Simulation summary

Compound, Case, Functional, Remark, Result
HfO₂ on InGa₃Zn₂O₈ (both amorphous), "O vacancy with added 2 H (charge +4; 1.0 Å into the amorphous HfO2 from the interface; nearest its centre are O at 1.5 Å, H at 1.6 Å and O at 1.8 Å) in a stack", PBEsol on HSE06 geometries, atoms' shifts narrowly missed their lab check; one small model of the interface; includes a wider rearrangement of the stack; the passivant doesn't stay bonded at the defect, "defect-induced In 3d BE shift in the initial-state approximation (one atom, 3.6 Å from the defect center) 0.43 eV; defect-induced Hf 4f BE shift in the initial-state approximation (one atom, 3.6 Å from the defect center) 0.32 eV; defect-induced O 1s BE shift in the initial-state approximation (one atom, 3.8 Å from the defect center) 0.42 eV; defect-induced O 1s BE shift in the initial-state approximation (one atom, 3.9 Å from the defect center) 0.30 eV; defect-induced Ga 2p BE shift in the initial-state approximation (one atom, 3.9 Å from the defect center) 0.58 eV; defect-induced Hf 4f BE shift in the initial-state approximation (one atom, 4.2 Å from the defect center) 0.76 eV"
model 2 of an amorphous SiO₂ film on amorphous InGaZnO₄, "O vacancy with added 2 H (charge +2; 1.1 Å into the amorphous SiO2 from the interface; nearest its centre are H at 1.3 Å, In at 1.4 Å and O at 1.6 Å) in a stack", PBEsol on HSE06 geometries, atoms' shifts narrowly missed their lab check; one small model of the interface, "defect-induced In 3d BE shift in the initial-state approximation (one atom, 1.4 Å from the defect center) 1.63 eV; defect-induced O 1s BE shift in the initial-state approximation (one atom, 1.6 Å from the defect center) 1.66 eV; defect-induced O 1s BE shift in the initial-state approximation (one atom, 2.3 Å from the defect center) 1.11 eV; defect-induced Si 2p core-level binding energy shift (initial-state approximation, single atom at 2.4 Å from the defect centre, lower-valued of 2 groups there) 1.10 eV; defect-induced Si 2p BE shift without final-state effects (one atom 2.4 Å from the defect center, higher signed value of the 2 site types there) 1.78 eV; defect-induced O 1s BE shift in the initial-state approximation (one atom, 2.4 Å from the defect center) 1.24 eV"